Crystal & Symmetry & Case & Method & Remark & Result \\
\hline
ScIn$_2$Ga$_2$N$_5$ & Cm, monoclinic & - & PBE0+SOC & - & theoretical maximum bandgap in the neighbourhood of the Fermi energy 2.834 eV; theoretical occupied-unoccupied gap 2.834 eV \\
CoPd$_2$(001) & Immm, orthorhombic & 4.0-Å-thick slab & PET-OMat-S (machine-learned potential) & - & γ$_{surf}$ 1.7 J/m2 \\
Nb2Cr3C2 & C2/m & - & HSE06 hybrid DFT & - & theoretical bandgap 0.0 eV \\
Cd$_6$ZnSe$_3$Te$_4$ & P1, triclinic & neutral tellurium interstitial (Te$_{i}$), relative to the pure elements, supercell of 28 atoms & r²SCAN+SOC & doubtful: it includes the strain energy of another functional's geometry & energy of formation 1.9 eV \\
MoNiAu$_2$ & P4mm, tetragonal & - & rev-vdW-DF2 & doubtful: the cell's symmetry or starting geometry may have kept it from a lower structure & electronic DOS in a window of about ±0.4 eV centered on the Fermi energy 0.693 states/eV per atom \\
Hf2Mo3Ge4 & P21/c & (100) surface, 12.8 Å film & HSE06 hybrid DFT & - & E$_{vac}$ − E$_F$ 4.5 eV \\
Zn$_3$Ta$_2$O$_8$ & C2/c, monoclinic & scandium-on-zinc substitution (Sc$_{Zn}$) (site 2 of 2), 1 out of 6 & r2SCAN meta-GGA & doubtful: the result may have an error that comes from the set-up or the analysis & maximum spin magnetic moment on a single atom 0.237 μ_B \\
CsFeI$_2$Br & C2/m, monoclinic & - & r2SCAN meta-GGA & - & total magnetic moment per atom 0.8 Bohr magnetons per atom \\